α-cristobalite SiO$_{2}$(101) with a single-silanol density of 4.9 nm⁻², band of the bend of OH bonded to Ge (one mode per cell) at the reacting site before the step Ge-O-H* + HfCl4 → Ge-O-HfCl3* + HCl (earlier: GeCl4 binds at O-H and loses Cl as HCl, then H2O replaces the grafted group's Cl with OH, releasing HCl (three times)), lateral cell size 1.6 nm² by r2SCAN+rVV10 (remark: not checked against measurements) → surface-normal component of the infrared intensity per cell 4.6 km/mol
clean Si(001)-2×1, with its top two layers of Ge, band of the wag of AsH2 bonded to Ge (one mode per cell) at the reacting site after the step AsH3(g) → AsH2* + H* (at the two atoms of one dimer (bare Ge and bare Ge)), lateral cell size 2.4 nm² by rev-vdW-DF2 (remark: not checked against measurements; the product may have lower forms) → surface-normal component of the infrared intensity per cell 3.3 km/mol